According to r2SCAN+SOC, B19 TiPt (Pmma) (remark: doubtful: it includes the strain energy of another functional's geometry) has a formation enthalpy of -1.00 eV per atom. According to SevenNet-0 (machine-learned potential), Ga2AlBAs4 (R3m) has a formation enthalpy of -0.17 eV per atom. According to r2SCAN, monoclinic CoSb₂ (P2₁/c) has a formation enthalpy of -0.11 eV per atom. Experiment gives CoSb2 (P21/c) a formation enthalpy of -13 kcal/mol (single crystal, 298 K). At the HSE06+D3(BJ) level, a nanosheet of Ca₂FeO₃Br (P4/nmm) (1 monolayer) (remark: not the ground state; doubtful: it includes the strain energy of another functional's geometry) shows a formation enthalpy of -2.50 eV per atom.